Simulation summary

triclinic In4Pd7Pt in P-1; HSE; formation energy: -0.70 eV per atom
TaW2N3 in P31m; PET-OMAD-S (machine-learned potential); formation energy: -0.43 eV per atom
triclinic GaPSe2Te2 in P1; r²SCAN; formation energy: -0.21 eV per atom
MnCo2 in Fd-3m; r²SCAN; formation energy: -0.12 eV per atom
cubic Pt2SnY in Fm-3m; r2SCAN+SOC; formation energy: -0.88 eV per atom
trigonal NbTaTi in P3m1; PBEsol+SOC (remark: doubtful: it includes the strain energy of another functional's geometry); formation energy: 0.01 eV per atom
tetragonal BiLiPb in P4/nmm; r²SCAN; formation energy: -0.30 eV per atom
orthorhombic GeNiSrZn2 in Cmcm; MACE-MPA-0 (machine-learned potential); formation energy: -0.31 eV per atom